DFT results

Calculations on the scandium telluride Sc4Te3 (Cmmm, No. 65) with DFT (r2SCAN) yield a bulk elastic modulus of 58 GPa.
Calculations on Mg2HgS3 (Cmc21) with hybrid DFT (HSE06) yield a theoretical direct gap Eg^dir of 2.98 eV and a theoretical E_gap with SO coupling of 2.96 eV.